{"formula": "VCu₃O₄", "sg": "I-42m, #121", "xc": "r²SCAN+U, with faces that a learned potential relaxed and DFT didn't", "5 nm particle formation energy from slabs optimized with a machine learning potential rather than DFT [eV/atom]": -1.290}
{"formula": "Ru₄CuPb₃O₁₄(10-11)", "sg": "R-3m, #166", "xc": "r²SCAN", "surface energy σ [J m-2]": 1.0}
{"formula": "SnRb₂O₃", "sg": "Cmcm, #63", "xc": "r²SCAN", "ρ [g/cc]": 4.88, "ΔE vs. competing phases [meV per atom]": -43, "cohesive energy of the solid [eV/atom]": 3.97}
{"formula": "K₇AsS₂", "sg": "Cmcm, #63", "xc": "HSE06+D3", "E_form [eV/atom]": -0.9}
{"formula": "Zr5CN4", "sg": "I4/m", "case": "dilute Cu solute", "xc": "r²SCAN", "ΔH_sol(Cu) [eV]": 1.83, "solution energy of Cu at the solubility limit [eV]": 1.83, "Cu solute misfit volume ΔV [Å³]": -1.1, "ΔH_sol(saturation) − ΔH_sol(elemental reference) [eV]": 0.00}
{"formula": "Mo₃Sc₂O₁₂(201)", "sg": "P-42₁m, #113", "xc": "r²SCAN", "ionization potential [eV]": 8.0}
{"formula": "Ni₂K₂Si₂O₇", "sg": "P-31m, #162", "xc": "r²SCANh", "calculated band gap [eV]": 4.9}
{"formula": "La₂OTe₂", "sg": "Pnma, #62", "xc": "r²SCAN", "modulus of rigidity (G) [GPa]": 18, "E-modulus [GPa]": 49}
{"formula": "NiAs-type SnCu(10-12)", "sg": "P6₃/mmc, #194", "case": "slab: large", "xc": "r²SCAN", "r²SCAN adsorption energy of H [eV]": 0.00, "CO adsorption energy (r2SCAN) [eV]": -0.94, "r²SCAN adsorption energy difference ΔE_H − ΔE_CO [eV]": 0.94}
{"formula": "PbLa7Cu16O32", "sg": "P1", "xc": "HSE", "remark": "the magnetic order is undecided", "total magnetic moment per atom [μ_B/atom]": 0.0}
{"formula": "W₄VGe₂Si(210)", "sg": "I4/mcm, #140", "xc": "GGA-PBEsol", "electron work function [eV]": 4.6}
{"formula": "AlHf₃N", "sg": "Cmcm, #63", "xc": "r²SCAN", "bulk modulus [GPa]": 163, "expt.": "AlHf3N (phase not stated): bulk modulus 149 GPa (ceramic)"}
{"formula": "NH4InSeS", "sg": "I212121", "xc": "r²SCAN+rVV10", "E_form [eV/atom]": -0.5}
{"formula": "Al₃BaLiN₄", "sg": "P4₂/m, #84", "xc": "HSEsol", "calculated band gap [eV]": 3.5}
{"formula": "SiS2", "sg": "P42/nmc", "xc": "DD-RSH-CAM", "calculated lowest direct band-to-band transition energy minus band gap in DD-RSH-CAM [eV]": 0.39}
{"formula": "NbGe₂", "sg": "Cmcm, #63", "xc": "r²SCAN", "E_form [eV/atom]": -0.2, "expt.": "NbGe2 (P6222): formation enthalpy -20.8 kcal/mol (298 K)"}
{"formula": "SrNiTeO6", "sg": "P312", "xc": "a fit to the RPA's screening (on r²SCAN's bands)", "screening wave vector [Å⁻¹]": 1.35}
{"formula": "Cr₂Al₄Mn₃O₁₂", "sg": "I4₁/amd, #141", "xc": "r²SCAN", "bulk modulus [GPa]": 197}
{"formula": "W₄Ba₅O₁₅", "sg": "P6₃/mmc, #194", "xc": "r²SCAN", "volume per atom [A^3/atom]": 14}
{"formula": "V₄Mg₂B₉", "sg": "Cmcm, #63", "xc": "r²SCAN", "total magnetic moment per atom [μ_B/atom]": 0.0}
{"formula": "BiTa₆O₃₀As₅(001)", "sg": "P1, #1", "xc": "HSE06, as a correction to r²SCAN+rVV10", "remark": "a learned potential puts a cut that couldn't be used 0.07 J/m² lower", "IP (HSE06) [eV]": 10.64, "HSE06 electron affinity of the most stable surface [eV]": 7.53}
{"formula": "Pb₃VO₈P", "sg": "R3m, #160", "case": "gap: HSE06", "xc": "the Bethe-Salpeter equation (on r²SCAN's bands, from HSE06's gap)", "E_opt (lowest bright exciton, band gap from HSE06) [eV]": 3.65}
{"formula": "Bi₄Pb₃Te₆", "sg": "R-3m, #166", "case": "H interstitial", "xc": "r²SCAN+rVV10", "binding energy Eb of one inserted H atom [eV]": -1.05, "partial atomic volume of a single added H atom [Å³]": 16.3, "change in the cell's net magnetic moment due to a single hydrogen interstitial [μB]": 0.00}
{"formula": "Mn₁₅O₁₆", "sg": "Pmm2, #25", "xc": "r²SCAN+U", "largest atomic magnetic moment [μB]": 4.19, "saturation magnetization [T]": 0.00, "modulus of the electron spin polarization P(EF) [%]": 0.00, "ferromagnetic stabilization energy relative to the lowest competing magnetic order [meV per magnetic atom]": -38}
{"formula": "ThCuRbSeS₂(130)", "sg": "Cmcm, #63", "xc": "r²SCAN", "surface energy σ [J m-2]": 0.4}
{"formula": "CrNa₂Ge₈Te₁₁", "sg": "P1, #1", "xc": "r²SCAN", "total magnetic moment per atom [μ_B/atom]": 0.1}
{"formula": "IrCoN₄I₃", "sg": "Cmmm, #65", "xc": "r²SCAN", "E_form [eV/atom]": 0.0}
{"formula": "Zn₃Mg₇Li₂O₁₁", "sg": "P4/mmm, #123", "xc": "r²SCAN", "E_form [eV/atom]": -2.4}
{"formula": "Ni₂Ge", "sg": "P2₁/m, #11", "xc": "r²SCAN, harmonic", "lowest zone-center optical phonon frequency from r2SCAN (imaginary modes shown as negative) [cm^-1]": 104, "highest zone-centre mode frequency from r²SCAN, neglecting LO–TO splitting [cm^-1]": 311, "lowest wavenumber of the cell-doubling phonons calculated with r2SCAN (negative if imaginary) [cm^-1]": 33, "r²SCAN minimum phonon frequency (negative if imaginary, otherwise set to 0) [cm^-1]": 0, "highest frequency in the r²SCAN phonon dispersion [cm^-1]": 325, "average phonon frequency (r2SCAN) [cm^-1]": 187}
{"formula": "Zn₁₂Mo(100)", "sg": "Im-3, #204", "xc": "r²SCAN", "surface energy σ [J m-2]": 1.0}
{"formula": "Fe2B", "sg": "P-62m", "xc": "r²SCAN", "E_form [eV/atom]": -0.2, "expt.": "Fe2B (I4/mcm): formation enthalpy -71.13 kJ/mol (298 K)"}
{"formula": "Ag₂BaGeS₄", "sg": "I222, #23", "xc": "r²SCAN+rVV10", "ρ [g/cc]": 4.93, "ΔE vs. competing phases [meV per atom]": -33, "cohesive energy of the solid [eV/atom]": 4.05, "expt.": "Ag2BaGeS4 (tetragonal, I-42m): density 4.898 g/cm³ (calculated from X-ray cell)"}